- PdSi (Pnma), off-center O on Si's site: PBEsol (remark: not checked against measurements) formation energy relative to that of O's most stable site (extreme Pd-rich limit, where a native defect costs no energy) 0.00 eV, formation energy relative to that of O's most stable site (extreme Si-rich limit, where a native defect costs no energy) 2.97 eV, formation energy relative to that of O's most stable site (chemical potentials midway between their two extremes) 1.37 eV